Task: estimate the r2SCAN meta-GGA result for cleavage along a (0001) plane decorated with H interstitials in hexagonal Ru (space group P63/mmc, no. 194) (5.26 H atoms/nm² (1 per 3 primitive surface cells), charge-neutral supercell, cleaved between atomic layers 2.13 Å apart) (remark: not checked against measurements).
Answer: change in the rigid work of separation per H atom (from the pure crystal's) -1.09 eV, peak traction (in rigid separation) 35.4 GPa and relative change in the peak traction (from the pure crystal's) -10.7 %